At the HSE level, interstitial O near the interface of amorphous Al2O3 on amorphous InGa3Zn2O8 (1.9 Å into the amorphous InGa3Zn2O8 from interface 1, bonded to 2 Ga + 1 Zn at charge +1, bonded to 1 Ga + 1 In + 1 Zn at charge -2) (remark: one site in one model; the defect moves or rebonds away from this site; this method missed its lab check) shows an ε(+1/0) − E_VBM, a-InGa3Zn2O8 of 1.63 eV, a trap level (+1/0) below EC of a-InGa3Zn2O8 of 1.23 eV, an ε(+1/0) − E_VBM, a-Al2O3 of 1.38 eV and a trap level (+1/0) below EC of a-Al2O3 of 4.06 eV.